La2RhAs2 in P63/mmc, Co substituting for Rh, 1 in 6 | PBEsol | D(E) averaged from about 0.4 eV below to about 0.4 eV above E$_{F}$ 0.614 states/eV per atom | degree of spin polarisation around E$_{F}$ -13.99 % | net spin magnetization integrated over the cell 1.532 Bohr magnetons | largest local magnetic moment (spin contribution) 1.007 Bohr magnetons
V3Ru5 in Pbam | r2SCAN | D(E) averaged from about 0.4 eV below to about 0.4 eV above E$_{F}$ 0.521 states/eV per atom
Al$_{3}$La$_{9}$N$_{2}$ in P$\bar{3}$m1, substitutional cadmium impurity at the aluminum site (Cd$_{\mathrm{Al}}$) (site 2 of 2), site fraction 1/6 | r2SCAN+SOC | D(E) averaged from about 0.4 eV below to about 0.4 eV above E$_{F}$ 0.837 states/eV per atom
AlB$_{2}$Ir$_{5}$Mg$_{2}$ in P4/mbm, neutral carbon interstitial defect (C$_{\mathrm{i}}$), supercell of 40 atoms | LDA | D(E) averaged from about 0.4 eV below to about 0.4 eV above E$_{F}$ 0.234 states/eV per atom